1. InMnMoO6Sc (space group R3, rhombohedral): rSCAN density of states within about 0.4 eV of the Fermi energy 0.290 states/eV per atom, spin polarization near E_F 100 %, largest atomic spin magnetic moment 4.386 μ_B
2. HfTiSe3Te (space group P21/m), neutral Te-on-Hf antisite, 24-atom cell: DFT (r2SCAN) density of states within about 0.4 eV of the Fermi energy 0.313 states/eV per atom
3. Pd2ScZn3 (space group P6/mmm, hexagonal), Pt_Pd center, doped with 16.7% platinum: r2SCAN+SOC density of states within about 0.4 eV of the Fermi energy 0.522 states/eV per atom
4. Cu2I3 (space group Cc), Hg substituting for Cu (site 2 of 2), 1 in 12: GFN1-xTB (tight binding) density of states within about 0.4 eV of the Fermi energy 1.736 states/eV per atom